Computed values

| compound | symmetry | functional | mean distance from the P site to its 4 nearest neighbours [Å] |
|---|---|---|---|
| CdPO₂F | #11 | HSE06+D3 | 1.794 |
| In₈Al₂P₈BiSb | #6 | DFT-r2SCAN | 2.559 |